Calculated properties

1. In₃Ga₂AlSb₆ (indium gallium aluminum antimonide) (P3m1): PET-OMat-S (machine-learned potential) (remark: without LO-TO splitting) highest zone-center phonon frequency 293 cm⁻¹
2. SnSiO₄ (P2), at a pressure of 3 GPa: MACE-MPA-0 (machine-learned potential) volume 13.7 Å³ per atom
3. rock-salt VC (Fm3̄m), +2% biaxial strain parallel to (001), zero out-of-plane strain: PET-OMat-S (machine-learned potential) energy relative to the unstrained cell 16.12 meV/atom, mean in-plane stress, positive in tension 13.69 GPa
4. TaW2MoP4 (Pmm2), +3% uniaxial strain along [100]: DFT-PBE density of states within about 0.2 eV of the Fermi level 0.407 states/eV per atom, energy relative to the unstrained cell 10.61 meV/atom, uniaxial stress, positive in tension 7.556 GPa
5. Lu3CuS3Te2 (P-62m), +3% biaxial strain in the (10-10) plane: DFT (LDA) volume 34.5 Å³ per atom
6. intermetallic TiTaNbNi₉ (P4mm): MACE-MPA-0 (machine-learned potential) elastic constant C44 81.25 GPa, Poisson's ratio (Hill average) 0.332, longitudinal speed of sound in a polycrystal 5.484 km/s, transverse speed of sound in a polycrystal 2.752 km/s, elastic Debye temperature 398.4 K
7. MgGeN₂ (P3m1), (0001) in-plane biaxial strain of -0.75%: DFT-PBEsol lattice constant a 3.189 Å, lattice constant c 5.403 Å, density 4.361 g/cm³, mean distance to the nearest neighbour 1.878 Å, longest distance from N to its first shell of neighbours 2.150 Å, strain normal to the (0001) plane 0.370 % [experimental value: unstrained MgGeN2 (Pna21): density 4.41 g/cm³ (X-ray density, X-ray powder diffraction)]
8. MgCd₂ZnO₄ (magnesium cadmium zinc oxide) (Pm): DFT-PBEsol transverse speed of sound in a polycrystal 2.158 km/s, elastic Debye temperature 302.9 K
9. HfZrSe2Te2 (P2/m), +2.4% uniaxial strain along [001], other dimensions held: revTPSS density of states within about 0.2 eV of the Fermi level 0.132 states/eV per atom
10. chalcopyrite InAgS₂ (I4̄2d): r2SCAN+rVV10 calculated smallest direct gap 0.768 eV [experimental value: band gap 1.87 eV (chalcopyrite, 300 K)]
11. In2PAs (P213): DFT-PBE formation energy -0.11 eV per atom
12. Ta₃CB₂ (Amm2): MACE-MPA-0 (machine-learned potential) shear modulus (Hill average) 100.2 GPa, Young's modulus (Hill average) 260.1 GPa, Poisson's ratio (Hill average) 0.298, longitudinal speed of sound in a polycrystal 5.098 km/s, transverse speed of sound in a polycrystal 2.733 km/s, elastic Debye temperature 398.0 K